Calculated properties

## Si(001)-(2×1):H at an in-plane strain of −1.5%, neutral P atom on Si's site, 2.29 nm² cell
RPBE//r2SCAN+rVV10 results
remark: r2SCAN+rVV10 missed its lab check
energy change on moving the atom from the ninth layer to the top layer: 0.24 eV
energy change on moving the atom from the ninth to the second layer: -0.01 eV
segregation energy from layer 9 to layer 3 (between dimer rows), negative if favorable: 0.25 eV
energy change on moving the atom from the ninth to the third layer, beneath a dimer row: -0.10 eV
segregation energy from layer 9 to layer 4 (between dimer rows), negative if favorable: 0.15 eV
energy of the atom in the fourth layer under a dimer row relative to the ninth layer: -0.08 eV